DFT results

polar o-HfO$_{2}$ co-doped on the cation sublattice with Gd (6.25%) and Nb (6.25%), stress-free, one Hf$_{28}$Gd$_{2}$Nb$_{2}$O$_{64}$ SQS, homogeneous ferroelectric reversal along the tetragonal-mediated path / r²SCAN+rVV10 (remark: not checked against measurements; probably an upper bound) / switching barrier E$_{b}$: 62.6 meV per formula unit